Simulation summary

vanadium disilicide (VSi₂) (#180), free-standing 0.63 nm thick (0001) film, thickness of 3 atomic planes
functional: RPBE on rescaled r2SCAN geometries
remark: this method missed its lab check on elements' work functions
work function: 3.96 eV

molybdenum monophosphide (MoP) (#187), free-standing 1.75 nm thick (0001) film, ordered array of 5.5 fluorine adatoms per nm² on the upper face of 11 atomic layers ending in molybdenum on both sides
functional: RPBE on rescaled r2SCAN geometries
remark: this method missed its lab check on elements' work functions
work function (mean of the top and bottom faces): 4.22 eV

platinum (Pt) (#225), free-standing 0.45 nm thick (111) film, thickness of 2 atomic planes
functional: DFT-PBEsol
remark: this method missed its lab check on elements' work functions
work function: 5.75 eV

copper (Cu) (#225), free-standing 1.02 nm diameter [110] nanowire, 18 atoms/cell
functional: RPBE on rescaled r2SCAN geometries
remark: this method missed its lab check on elements' work functions
work function: 4.24 eV

TiN(100) (N/Ti termination) with a cyclopentadienyl adlayer, periodic surface cell of 1.34 square nanometres
functional: rev-vdW-DF2
work function (3.0 per nm²): 4.40 eV
mean Bader charge per adsorbate (3.0 per nm²): -0.54 e
work function (3.7 per nm²): 4.62 eV
mean Bader charge per adsorbate (3.7 per nm²): -0.51 e
work function (4.5 per nm²): 4.89 eV
mean Bader charge per adsorbate (4.5 per nm²): -0.47 e

adsorbate layer of CH on Al₃Ti(110) with Al termination, periodic surface cell of 1.4 square nanometres
functional: rev-vdW-DF2
work function (0.7 per nm²): 4.23 eV
mean Bader charge per adsorbate (0.7 per nm²): -1.83 e
work function (2.1 per nm²): 4.17 eV
mean Bader charge per adsorbate (2.1 per nm²): -1.84 e
work function (4.3 per nm²): 4.03 eV
work function (6.4 per nm²): 3.95 eV

Co(0001) with one atom added on the surface, in-plane supercell area: 1.31 nm2
functional: r2SCAN+rVV10
work function: 4.73 eV

atomic F overlayer on the Al-Ni co-terminated (110) face of NiAl, periodic surface cell of 0.94 square nanometres
functional: rev-vdW-DF2
remark: the surface itself rearranges; at best metastable in rev-vdW-DF2
work function (12.8 per nm²): 5.19 eV
mean Bader charge per adsorbate (12.8 per nm²): -0.90 e

an adlayer of C2H4 on Ir(111), 1.03 nm² cell
functional: rev-vdW-DF2
remark: at best metastable in rev-vdW-DF2; a forced packing, past saturation
work function (8.7 per nm²): 3.90 eV
mean Bader charge per adsorbate (8.7 per nm²): -0.19 e

cobalt disilicide (CoSi₂) (#225), free-standing 1.04 nm diameter [100] nanowire, modeled as a periodic Co₁₂Si₂₄ cell of 36 atoms
functional: DFT-r2SCAN
remark: this method missed its lab check on elements' work functions; magnetic here, unlike the bulk, perhaps spuriously
work function: 4.46 eV

pseudomorphic Al on bare TaC(100), 2 monolayers
functional: r2SCAN+rVV10
work function: 4.24 eV
shortest distance from the first layer to substrate C: 2.00 Å
Bader charge per atom of the first layer: 0.63 e
magnitude of the top layer's Hirshfeld spin moment per atom: 0.00 μB

an adlayer of AlCl on Al-terminated Al3Ta(110), 1.4 nm² cell
functional: rev-vdW-DF2
work function (4.3 per nm²): 5.15 eV
mean Bader charge per adsorbate (4.3 per nm²): -0.22 e
work function (5.7 per nm²): 5.49 eV
mean Bader charge per adsorbate (5.7 per nm²): -0.21 e
work function (8.6 per nm²): 5.12 eV
mean Bader charge per adsorbate (8.6 per nm²): -0.12 e

wolfram (W) (#229), free-standing 1.27 nm diameter [100] nanowire, 25 atoms/cell
functional: RPBE on rescaled r2SCAN geometries
remark: this method missed its lab check on elements' work functions
work function: 4.08 eV

initially unpassivated ruthenium (0001) surface with hydrogen adsorbed to an areal density of 1.3 atoms/nm², in-plane supercell area: 0.76 nm2
functional: r2SCAN+rVV10
remark: this method missed its lab check on level shifts
work function: 5.10 eV
change in work function from the unmodified surface: 0.02 eV

an adlayer of atomic I on Al/Rh-terminated RhAl(110), 1.01 nm² cell
functional: rev-vdW-DF2
remark: at best metastable in rev-vdW-DF2
work function (8.9 per nm²): 5.31 eV
mean Bader charge per adsorbate (8.9 per nm²): -0.26 e

bare Mo(110), full inhibitor layer of (dimethylamino)dimethyl(octyl)silane (bound by SiMe2(nOct)(NMe2) → SiC12H28N* + ½ H2), 1.54 nm² cell, 2.6 molecules per nm²
functional: r2SCAN+rVV10
work function: 2.56 eV

elemental tantalum (Ta) (#229), free-standing 3.04 nm thick (110) film, thickness of 13 atomic planes
functional: PBEsol on rescaled r2SCAN geometries
remark: this method missed its lab check on elements' work functions
work function: 4.83 eV

adsorbate layer of CH₂CHCH₂ on NiSi₂(111) with Si termination, periodic surface cell of 1.15 square nanometres
functional: rev-vdW-DF2
remark: the surface itself rearranges
work function (5.2 per nm²): 3.99 eV
mean Bader charge per adsorbate (5.2 per nm²): -0.98 e

(100) facet of CoSi, Co/Si-terminated, with adsorbed SiF, periodic surface cell of 1.17 square nanometres
functional: rev-vdW-DF2
work function (6.8 per nm²): 6.04 eV
mean Bader charge per adsorbate (6.8 per nm²): 0.18 e
work function (8.5 per nm²): 6.25 eV
mean Bader charge per adsorbate (8.5 per nm²): 0.17 e
work function (10.2 per nm²): 6.35 eV
mean Bader charge per adsorbate (10.2 per nm²): 0.17 e

NH-covered Mo/Si-terminated tetragonal MoSi₂(110), periodic surface cell of 1.25 square nanometres
functional: rev-vdW-DF2
remark: the surface itself rearranges
work function (11.2 per nm²): 2.51 eV
mean Bader charge per adsorbate (11.2 per nm²): -1.45 e

rhodium adatoms on the (111) face of rhodium, periodic surface cell of 1.01 square nanometres
functional: rev-vdW-DF2
work function (1.0 per nm²): 5.03 eV
mean Bader charge per adsorbate (1.0 per nm²): 0.01 e
work function (15.9 per nm²): 5.45 eV
mean Bader charge per adsorbate (15.9 per nm²): -0.04 e

initially unpassivated aluminum (100) surface with hydrogen adsorbed to an areal density of 12.6 atoms/nm², in-plane supercell area: 1.27 nm2
functional: RPBE//r2SCAN+rVV10
remark: r2SCAN+rVV10 missed its lab check on level shifts
work function: 4.11 eV
change in work function from the unmodified surface: -0.13 eV

pseudomorphic Os/ML-WS₂, where ML denotes a single layer of WS₂, 3-ML overlayer
functional: r2SCAN+rVV10
work function: 4.52 eV
shortest distance from the first layer to substrate S: 2.31 Å
Bader charge per atom of the first layer: 0.04 e
magnitude of the top layer's Hirshfeld spin moment per atom: 0.00 μB
top layer's d-band centre relative to the Fermi level: -1.45 eV

pseudomorphic Ir on Mg(0001), 3 monolayers
functional: r2SCAN+rVV10
work function: 5.05 eV
shortest distance from the first layer to substrate Mg: 2.70 Å
magnitude of the top layer's Hirshfeld spin moment per atom: 1.16 μB
top layer's d-band centre relative to the Fermi level: -1.77 eV

RuAl(110) + 16.0 O/nm² (adsorbed on the bare surface), in-plane supercell area: 1.00 nm2
functional: RPBE//r2SCAN+rVV10
remark: a rebuilt layer, which a real surface needn't reach; r2SCAN+rVV10 missed its lab check on level shifts; r2SCAN+rVV10's magnetism here may be an artefact
work function: 4.72 eV
change in work function from the unmodified surface: 0.14 eV

an adlayer of atomic I on N-terminated ε-TaN(10-11), 1.12 nm² cell
functional: rev-vdW-DF2
work function (0.9 per nm²): 4.35 eV
mean Bader charge per adsorbate (0.9 per nm²): -0.48 e
work function (1.8 per nm²): 4.32 eV
mean Bader charge per adsorbate (1.8 per nm²): -0.48 e
work function (2.7 per nm²): 4.37 eV
mean Bader charge per adsorbate (2.7 per nm²): -0.47 e

AlPt (#198), free-standing 1.2 nm diameter [110] nanowire, modeled as a periodic Al₂₇Pt₂₇ cell of 54 atoms
functional: DFT-r2SCAN
remark: this method missed its lab check on elements' work functions
work function: 4.66 eV

(100) facet of δ-Ni₂Si (b < a < c setting), Ni-terminated, with adsorbed CH₃, periodic surface cell of 1.05 square nanometres
functional: rev-vdW-DF2
work function (9.6 per nm²): 4.46 eV
mean Bader charge per adsorbate (9.6 per nm²): -0.38 e

free-standing pristine graphene, at 4% biaxial tension
functional: r2SCAN+rVV10
work function: 4.60 eV

layer of surface-bound OH on (010)-oriented NiSi with nickel–silicon termination (unit cell with b < a < c), periodic surface cell of 1.16 square nanometres
functional: rev-vdW-DF2
remark: at best metastable in rev-vdW-DF2; lies above a mixture of thinner and denser layers in rev-vdW-DF2
work function (7.8 per nm²): 4.90 eV
mean Bader charge per adsorbate (7.8 per nm²): -0.77 e

titanium disilicide (TiSi₂) (#70), free-standing 0.64 nm thick (001) film, a < b < c setting, 3 atomic planes, ordered N adatoms on the top face, coverage 5.1 nm⁻²
functional: RPBE on rescaled r2SCAN geometries
remark: this method missed its lab check on elements' work functions
work function (mean of the top and bottom faces): 3.92 eV

adlayer of ScCp on Al/Sc-terminated Al3Sc(111), periodic surface cell of 2.03 square nanometres
functional: rev-vdW-DF2
remark: the surface itself rearranges; at best metastable in rev-vdW-DF2
work function (4.9 per nm²): 2.80 eV
mean Bader charge per adsorbate (4.9 per nm²): 0.31 e